compound, case, theory, remark, isotropic ¹¹⁵In hyperfine coupling [MHz], principal ¹¹⁵In hyperfine value (smallest in size) [MHz], principal ¹¹⁵In hyperfine value (middle in size) [MHz], principal ¹¹⁵In hyperfine value (largest in size) [MHz]
low-density amorphous InGaZnO4 (5.53 g/cm³), "In atom (neighbours O at 2.13, 2.17 and 2.17 Å; H at 2.04 Å; nearest metal Ga at 3.35 Å; 2.04 Å from the defect) with the most spin in its sphere at an O vacancy holding one H (charge 0; as H on metal; the missing O was bonded to 4 In; nearest metals In at 2.2 Å, In at 2.3 Å, In at 2.6 Å, In at 2.7 Å and Ga at 3.6 Å)", r2SCAN, not checked against measurements; a learned potential made the glass; this method's Ga and In couplings were 30 to 70% too small in two measured radicals; the isotropic part lacks core polarization; this form is never the stable one in HSE06, 6377, 6301, 6306, 6524